{"formula": "AlNbO4", "sg": "Cmmm", "case": "(010) surface plane, 9.7 Å slab", "xc": "HSE06@PBE", "electron affinity [eV]": 4.7}
{"formula": "CdHgTe2", "sg": "R3m", "case": "neutral mercury vacancy (V(Hg)), 28-atom simulation cell, with respect to the elemental phases", "xc": "PET-OMat-S (machine-learned potential)", "formation energy [eV]": 1.6}
{"formula": "PbO", "case": "sheet", "xc": "SCAN", "electron affinity [eV]": 1.9}
{"formula": "Cd2HgS3", "sg": "P3m1", "case": "neutral sulfur vacancy (V(S)) (site 4 of 6), 36-atom simulation cell, with respect to the elemental phases", "xc": "revTPSS", "remark": "doubtful: it includes the strain energy of another functional's geometry", "formation energy [eV]": 1.5}
{"formula": "Y2ScInN4", "sg": "R-3m", "case": "(11-20) surface plane, 6.7 Å slab", "xc": "SevenNet-l3i5 (machine-learned potential)", "surface energy [J/m2]": 1.7}
{"formula": "WRu", "sg": "P-6m2", "case": "neutral tungsten on the ruthenium site (W(Ru)), in the ruthenium-rich limit, using a cell of 36 atoms", "xc": "r²SCAN", "formation energy [eV]": 0.9}
{"formula": "LaSO", "sg": "Cmce", "case": "nitrogen dopant on a sulfur site (N(S)), N doping level: 25%", "xc": "HSE", "calculated gap between filled and empty levels [eV]": 0.814, "largest spin moment on one atom [μB]": 0.424}
{"formula": "NaInO2", "sg": "R-3m", "case": "neutral sodium vacancy (V(Na)), 28-site supercell", "xc": "GGA-PBEsol", "mean outward shift of the defect site's first shell of neighbours [Å]": 0.079, "largest shift of a host atom [Å]": 0.080}
{"formula": "Mg2CdZn2O5", "sg": "Cm", "xc": "SevenNet-0 (machine-learned potential)", "formation energy [eV/atom]": -1.8}
{"formula": "Mo2S3Se", "sg": "P21/m", "case": "phosphorus dopant on a sulfur site (P(S)) (site 3 of 3), P doping level: 8.33%", "xc": "rev-vdW-DF2", "calculated gap between filled and empty levels [eV]": 0.000}
{"formula": "Pt2Mo-type VNi2", "sg": "Immm", "case": "(100) surface plane, 3.7 Å slab", "xc": "GGA-PBEsol", "density of states within about 0.2 eV of the Fermi level [states/eV per atom]": 1.537}
{"formula": "D022-TiGa3", "sg": "I4/mmm", "case": "(100) surface, 3.8 Å film", "xc": "GGA-PBEsol", "density of states within about 0.2 eV of the Fermi level [states/eV per atom]": 0.822}
{"formula": "rock-salt NbC", "case": "(001) surface plane, 13.4 Å slab", "observed": "NbC (Fm-3m): mean surface energy = 2.35 J/m²", "xc": "GGA-PBEsol", "remark": "doubtful: it includes the strain energy of another functional's geometry", "surface energy [J/m2]": 1.7}
{"formula": "GePb2", "sg": "I-4m2", "xc": "r²SCAN", "density of states within about 0.2 eV of the Fermi level [states/eV per atom]": 0.286}
{"formula": "InGa5N6", "sg": "Pm", "xc": "GGA-PBE", "mean distance from Ga to its 4 nearest neighbours [Å]": 1.985}
{"formula": "MnPBr", "sg": "Pca21", "xc": "PET-OMat-S (machine-learned potential)", "remark": "not the ground state; without LO-TO splitting", "highest zone-center phonon frequency [cm-1]": 338}